Calculated properties

[r2SCAN shifted to the HSE06 gap] rhombohedral H2TeZr (R3m): theoretical optical absorption onset relative to Eg = 0.47 eV, absorption threshold for vertical transitions at α = 10 μm⁻¹ = 1.16 eV, direct absorption coefficient at 589 nm = 41 per μm, theoretical maximum power conversion efficiency of a 0.5 μm thick solar cell from direct absorption = 15.1 %
[r2SCAN shifted to the HSE06 gap] triclinic Ag2Cl8Cu3 (P-1): theoretical optical absorption onset relative to Eg = 0.26 eV, absorption threshold for vertical transitions at α = 10 μm⁻¹ = 2.42 eV, direct absorption coefficient at 589 nm = 1.8 per μm, theoretical maximum power conversion efficiency of a 0.5 μm thick solar cell from direct absorption = 21.5 %